Simulation summary

additional C atom in a-WN, in one cell, at the highest saddle of the easiest endless path, with nearby atoms N 1.81, W 2.02, W 2.06, W 2.08, W 2.14, W 2.28 Å away | r2SCAN meta-GGA (remark: a learned potential made the glass) | Bader charge of C: -1.21 e | rough partial volume of C: 9.8 Å³ | largest displacement of a host atom (one of W): 0.34 Å
amorphous 1:4:1 indium-gallium-zinc oxide, Zn atom (bonded to 4 O; 3.82 Å from the defect) at an O vacancy holding one H (charge +1; as H on metal; the missing O was bonded to 3 Ga and 1 Zn; nearest metals Ga at 1.8 Å, Ga at 2.0 Å, Ga at 2.4 Å, Zn at 2.6 Å and Ga at 3.6 Å) | r2SCAN meta-GGA (remark: not checked against measurements; a learned potential made the glass; without the cell's charged background, about 0.2 eV higher per unit of positive charge; with the core hole its sign may differ) | initial-state Zn 1s binding-energy shift (relative to its element's mean in the defect-free film): 0.22 eV | initial-state Zn 1s binding-energy shift (relative to the same atom without the defect): -0.03 eV
amorphous 2:3:1 indium-gallium-zinc oxide, Ga atom (with a share of the trapped electrons; neighbours O at 1.90, 1.97, 1.97 and 2.00 Å; nearest metal Ga at 2.91 Å; 1.83 Å from the defect) at an O vacancy (charge 0; the missing O was bonded to 1 In and 2 Ga; nearest metals In at 1.6 Å, Ga at 1.8 Å, Ga at 2.1 Å, In at 2.9 Å and In at 3.6 Å) | r²SCAN ΔSCF (remark: not checked against measurements; a learned potential made the glass) | core-level Ga 2p binding-energy shift (relative to its element's mean in the defect-free film): -0.37 eV
Sn/1T-HfS2 monolayer (single adatom) | DFT (PBEsol) (remark: the same calculation in r2SCAN+rVV10 missed its lab check on barriers) | hopping diffusion barrier in the easiest direction: 0.446 eV
W at the Rh(111)/TaN(0001) coincidence interface with N-terminated WC-type TaN, one solute atom per 1.00 nm², with TaN strained 1.5% and 1.5% to fit a 16:13 surface-cell match at 13.9° rotation | r2SCAN meta-GGA (remark: this method missed its lab check; an idealized interface, with no sites tried inside the TaN; the host has moments that may be an artifact; may not be fully relaxed; the fracture surfaces are metastable) | Rice-Wang change in the work of separation per solute atom (negative if embrittling) (solute on the Rh fracture surface): -0.01 eV | change in the work of separation per area (solute on the Rh fracture surface): 0.00 J/m²
the aqueous cleavage of the Al-N bond of AlF2(H2O)-NHAl(OH)2(H2O) (a cluster model of AlN) by HCl, 3 further explicit waters, etchant at 1 mol/L, its parts already together, a path on which the metal first binds the new group | r²SCAN-D4/SMD//B3LYP-D4 (remark: this method missed its lab check; the metal has fewer neighbors than in many solids, so may react far more easily than its film; the metal may hold too few waters; ωB97M-V's barriers on metals are below measured ones; forms with a further bridge, which can be much lower, were left out) | Gibbs energy barrier at 25 °C (largest rise from the reactants or any minimum reached first): 69.7 kJ/mol | log10 of the Eyring rate per bond in s⁻¹ (25 °C, 1 mol/L of preassociated etchant): 0.6
amorphous Ga-Zn oxide (Ga:Zn = 1:2), O atom (bonded to 4 Zn; 2.66 Å from the defect) at interstitial H (charge +1; as a hydroxyl; nearest metals Ga at 2.5 Å, Zn at 2.6 Å, Zn at 2.7 Å, Ga at 2.8 Å and Zn at 3.0 Å) | LAK on r²SCAN geometries (remark: such values missed their lab check; a learned potential made the glass; includes a lasting rearrangement of the glass) | quadrupole coupling C_Q of ¹⁷O: -1.81 MHz
ferroelectric o-phase (Pca21) ZrO2 (001) layer between two grounded Ti-terminated TiN (111) contacts, single-domain slab with 10 cation planes, rock-salt-structured TiN strained to match it, abrupt contacts, P = 0 for cubic fluorite | r²SCAN+rVV10 (remark: not checked against measurements) | out-of-plane strain in the film's middle (relative to the bulk at the same in-plane lattice): 0.1 % | mean out-of-plane polar cation-anion offset in the bulk: 0.29 Å
SiO2 on Si0.75Ge0.25(001) strained to the silicon lattice, Si dangling bond (backed by two Si and one Ge, a centre of the Pb family) near the interface, 0.9 Å into the Si0.75Ge0.25 from interface 1, total charge 0, reaction: Si• + HF → Si-F + H | RPBE (remark: one path at one site in one model; not checked against measurements) | reaction energy from separated reactants to separated products: 0.56 eV
solid Cr(C12H15N)(CO)3 (C12H15N has SMILES C=CCN1CC(C)c2ccccc21), molecular crystal, space group P21/c, 4 formula units per primitive cell | PBE0-D4//rev-vdW-DF2 (remark: the same calculation in rev-vdW-DF2 missed its lab check on differences between like compounds; a free molecule wasn't fully relaxed) | static sublimation energy (no vibrations): 116.9 kJ/mol | sublimation enthalpy at 298 K (estimated as the static energy minus 2RT): 111.9 kJ/mol | D4 dispersion part of the static sublimation energy: 105.6 kJ/mol
MgSiO3 in the amorphous state, reaction Mg-O + HCl → Mg-Cl + H-O of one molecule with one Mg-O bond, single 1.91 Å bond chosen for low E_TS, 5 O around the attacked Mg, 1 Si and 2 Mg around the leaving O, whose other bonds make 88° and 170° with this one | r²SCAN+rVV10 (remark: a learned potential made the glass; other bonds change too; the molecule falls apart with no barrier; the attacked bond doesn't fully break) | zero-point correction to the reaction energy (from the free gas and the empty glass): 0.15 eV
single tin adatom at a close-packed step of Ag(100) | DFT (PBEsol) | energy at the step's foot relative to the terrace: -0.300 eV